| Formula | Symmetry | Case | Functional | Remark | Result |
|---|---|---|---|---|---|
| Mg2Zr2Ti | I4/mmm | (110) surface, 4.3 Å film | LDA | - | density of states within about 0.2 eV of the Fermi level 1.246 states/eV per atom |
| La5Ge2Sb | Fmmm | neutral Ge interstitial, 32-atom cell | SOGGA | - | density of states within about 0.4 eV of the Fermi level 0.997 states/eV per atom |
| Hf6In5Sb | Cmmm | (010) surface, 6.6 Å film | r2SCAN | - | density of states within about 0.2 eV of the Fermi level 0.828 states/eV per atom |
| monoclinic AlNi2Pt6 | C2/m, No. 12 | - | PET-OMat-S (machine-learned potential) | - | bulk modulus 216 GPa |
| tetragonal NiCoFeMn | I-4m2, No. 119 | Al dopant on a Ni site (Al_{Ni}), 20% Al | r2SCAN | - | density of states within about 0.4 eV of the Fermi level 0.895 states/eV per atom; spin polarisation near the Fermi level -37.03 %; net spin moment of the cell 39.22 μB; largest spin moment on one atom 3.244 μB |
| Ti2TaB6 | P6/mmm | P substituting for B, 1 in 18 | r2SCAN | - | density of states within about 0.4 eV of the Fermi level 0.268 states/eV per atom |
| W2TiMoSe8 | Pmm2 | neutral W interstitial, 24-atom cell | MS-PBEl | doubtful: the cells may differ in a second way, such as a distortion that only some of them made, so their differences needn't come from the stated change | density of states within about 0.4 eV of the Fermi level 0.365 states/eV per atom |
| monoclinic ordered Cd0.125Hg0.375Mg0.5S0.25Se0.75 | Cm, No. 8 | - | WC | doubtful: it includes the strain energy of another functional's geometry | energy of mixing from Cd2Mg2SSe3 and Hg2Mg2SSe3 in the P3m1 structure -1.058 meV/atom |
| tetragonal In3AgP2Te2 | P-4m2, No. 115 | - | r2SCAN | - | lattice constant a 4.325 Å; lattice constant c 12.68 Å |
| CoPt3 | I4/mmm | (100) surface, 5.7 Å film | PBEsol | - | surface energy 2.38 J/m2 |
| WMoS4 | - | neutral S-on-W antisite in a sheet, 24-atom cell | SCAN+rVV10 | - | ionization energy 5.73 eV |
| orthorhombic In2Sc2Y3N7 | Imm2, No. 44 | neutral O at an interstitial site (O_{i}), 28-atom cell | r2SCAN | - | largest shift of a host atom 0.586 Å |